Simulation summary

- Al4Sb3P (space group P-43m): PET-OMAD-S (machine-learned potential) shear modulus (Hill average) 29.60 GPa, Young's modulus (Hill average) 75.78 GPa, elastic constant C11 84.42 GPa, elastic constant C12 43.86 GPa, elastic constant C44 38.15 GPa, Poisson's ratio (Hill average) 0.280
- InB₃Sb₄ (space group P4̄3m): PET-MAD-S 1.6 (machine-learned potential) shear modulus (Hill average) 44.82 GPa, Young's modulus (Hill average) 113.0 GPa, elastic constant C11 125.3 GPa, elastic constant C12 55.16 GPa, elastic constant C44 52.80 GPa, Poisson's ratio (Hill average) 0.260
- AlScN₂ (space group P4/mmm): SevenNet-l3i5 (machine-learned potential) shear modulus (Hill average) 139.4 GPa, Young's modulus (Hill average) 344.8 GPa, elastic constant C11 425.4 GPa, elastic constant C12 85.47 GPa, elastic constant C13 150.4 GPa, elastic constant C33 342.5 GPa
- Hg₃S₂Se (space group P3m1): SevenNet-l3i5 (machine-learned potential) shear modulus (Hill average) 12.96 GPa, Young's modulus (Hill average) 35.58 GPa, elastic constant C11 64.92 GPa, elastic constant C12 40.24 GPa, elastic constant C13 34.16 GPa, elastic constant C33 71.85 GPa